Compound  Symmetry  System  Method  Remark  Result
(101) surface of α-cristobalite SiO<sub>2</sub> with 4.9 Q³ silanols/nm²  -  band of the umbrella of CH3 bonded to Si (3 modes per cell) at the reacting site before the step O-SiMe3* + AlCl3 → O-AlCl2* + SiMe3Cl (earlier: SiMe3(NMe2) binds at O-H and loses NMe2 as HNMe2), computational cell 1.6 nm² in area  rev-vdW-DF2  such values missed their lab check in r2SCAN+rVV10  intensity-weighted band centre (harmonic) 1243 1/cm
HfO2  Pca21  Ta on Hf's site, charge -1, spin 1, about C1 symmetry, nucleus: Ta with 7 O at 2.12 to 2.31 Å, part of the defect and with the most spin  r²SCAN on HSE06 geometries  the electron may be partly the host's own  integrated spin magnetization in the atom's Voronoi volume 1.273 electrons
(0001)-oriented β-Si<sub>3</sub>N<sub>4</sub> covered by NH<sub>2</sub> and NH species at respective areal densities of 6.0 and 6.0 per nm²  -  etch step (*N)SiF3 + HCl(g) + NH3(g) → *NH + NH3(g) + SiClF3(g) (HCl breaking the last Si-N back bond, with NH3 as the proton's relay; once the site has reacted with 2 HF), simulation box with 1.50 nm² in-plane area  HSE06-D3(BJ)//r²SCAN+rVV10  r2SCAN+rVV10 missed its lab check on barriers; a higher saddle may lie on the way; a proton is already shared or passed in the adsorbed state  reaction barrier measured from the adsorbed initial state 1.40 eV; overall barrier height (greatest energy of any state above any preceding one, desorption steps included) 1.65 eV